DFT results

* Al4PAsSb2 [P3m1]: r2SCAN volume per atom 25.4 A^3/atom
* In7GaAs5Sb3 [Pm], V_In (q = 0) center (site 7 of 7), 32 atoms per supercell, pure elements as reference: HSE06 (remark: doubtful: it includes the strain energy of another functional's geometry) E_form 2.99 eV
* MgCd3S4 [P3m1], Be_Mg center, substitution level 1/4: mBEEF (remark: doubtful: it includes the strain energy of another functional's geometry) energy of substitution 1.78 eV
* Ba2Ag4Bi3Sb [C222], Mn_Bi center (5-fold site), substitution level 1/9: r2SCAN electronic density of states near the Fermi level (within about 0.4 eV) 0.305 states/eV per atom, spin polarization near E_F -2.60 %, total magnetization of the cell 4.843 μ_B, largest single-site spin moment (m_max) 4.485 μ_B
* chalcopyrite CdSiSb2: WC (remark: doubtful: it includes the strain energy of another functional's geometry) formation energy per atom 0.12 eV/atom
* V5Se4 [I4/m], Cd_V center (7-fold site), substitution level 1/15: PET-MAD-S 1.6 (machine-learned potential) energy of substitution 2.02 eV
* Hf5Ge3 [P63/mcm]: LDA electronic density of states near the Fermi level (within about 0.4 eV) 0.514 states/eV per atom
* ScPdGa [Pnma], (001) surface, 3.7 Å film: PBEsol+DMFT largest long-lived d-shell local moment in the paramagnetic state 0.009 μ_B, instantaneous d-shell moment (maximum over sites) 0.698 μ_B, quasi-particle mass in units of the bare band mass 1.004
* CdPo [F-43m], (110) surface plane, film thickness 7.1 Å: r2SCAN+D3(BJ) E_vac − E_VBM 5.07 eV
* LaIr2GeSi [I4mm], V_Ir (q = 0) center, 25 atoms per supercell, pure elements as reference: r2SCAN E_form 1.75 eV
* SrCaMgP2, (110) surface slab, about 8 Å thick, orientation given in the ordered crystal's axes, with barium in place of the outermost calcium: MGGAC theoretical energy band gap 1.32 eV
* Pt3Pd4Au [C2/m]: PBEsol electronic density of states near the Fermi level (within about 0.4 eV) 1.491 states/eV per atom